Simulation summary

We ran r²SCAN on Ge5 Tc3 (Pnna, No. 52) and found that its ρ is 8.94 g/cc, its E_compound − E_competing phases is 12 meV/atom, its cohesive energy is 4.98 eV/atom and its DOS at the Fermi level is 0.40 per eV per atom.

We ran vdW-DF-cx on Cl1 O3 Se1 Y3 (R3̄m, No. 166) and found that its average volume per atom is 17.8 Å^3/atom.

We ran r²SCAN+rVV10 on C1 Na2 S3 (C2/c, No. 15) and found that its ρ is 2.06 g/cc, its E_compound − E_competing phases is 103 meV/atom and its cohesive energy is 3.79 eV/atom.

When Ga1 Rb1 S4 Zn2 (C2/c, No. 15) is calculated with HSE, the calculated smallest valence-to-conduction band separation at the same k-point is 3.52 eV.